PBEsol on HSE06 geometries run on HfZrO4 [Pc], F on O's site next to Y on Hf's site, polar orthorhombic phase, Hf and Zr in alternate (001) planes, charge -1, spin 1/2, on the O site with 1 Hf and 2 Zr at a mean 2.11 Å, about C1 symmetry, nucleus: Zr with 7 O at 2.07 to 2.21 Å, 3.31 Å from the atom with the most spin (remark: hardly checked against measurements for such a metal; this charge is never the stable one; much of the isotropic part may be the PAW potential's error; the isotropic part is numerically unsure by about 3 MHz; the orbital term is left out, and may be large; the isotropic part lacks core polarization) finished: ⁹¹Zr isotropic hyperfine coupling constant = 16.7 MHz